First-principles data

wurtzite aluminum nitride (No. 186), Be_{Al}-Ti_{Al} pair, charge -1, spin 1/2, about Cs symmetry, nucleus: Al with 4 N at 1.85 to 1.92 Å, 3.07 Å from the atom with the most spin, mean of 2 alike by PBEsol on HSE06 geometries => ²⁷Al quadrupolar coupling constant 3.56 MHz, Voronoi spin population of the atom 0.005 electrons